formula, functional, remark, result
"SiBON glass (20.1 at.% Si, 17.1 at.% B, 56.5 at.% O and 6.3 at.% N)", r²SCAN, a learned potential made the glass, DC dielectric constant 3.89
amorphous Si75Al25 oxide, r2SCAN with HSE06's shift, a learned potential made the glass, theoretical Tauc gap 6.78 eV; refractive index at 633 nm 1.490
"Si₀.₂₄C₀.₇₆:H glass (50 at.% H, mass density 2.113 g cm⁻³)", r2SCAN+rVV10, a learned potential made the glass, modulus of elasticity 145 GPa; average bond length 1.732 Å; formation energy per atom (E_form) 0.0676 eV atom⁻¹; hydrostatic pressure P 13 GPa
Ge₂SbSe₇ glass, r2SCAN+rVV10, a learned potential made the glass, mass per unit volume 4.414 g/cm^3; modulus of elasticity 14.1 GPa; mean coordination number ⟨r⟩ 2.51; average bond length 2.439 Å; formation energy per atom (E_form) -0.162 eV atom⁻¹
amorphous Ti73Te27 oxide, r2SCAN with HSE06's shift, a learned potential made the glass, theoretical Tauc gap 3.61 eV; refractive index at 633 nm 2.330
amorphous Hf60Y34Si6 oxynitride with 50% N, r2SCAN+rVV10, a learned potential made the glass, mass per unit volume 7.983 g/cm^3; modulus of elasticity 137 GPa; average cation CN 5.72; average bond length 2.190 Å; formation energy per atom (E_form) -2.69 eV atom⁻¹
"SiON glass (39.2 at.% Si, 25.5 at.% O and 35.3 at.% N)", r2SCAN+rVV10, a learned potential made the glass, mass per unit volume 2.834 g/cm^3; modulus of elasticity 182 GPa; average cation CN 4.02; average bond length 1.701 Å; formation energy per atom (E_form) -1.74 eV atom⁻¹
"silicon magnesium aluminum oxide glass (Mg/(Si+Mg+Al) = 0.28, Al/(Si+Mg+Al) = 0.11)", r²SCAN, a learned potential made the glass, DC dielectric constant 5.87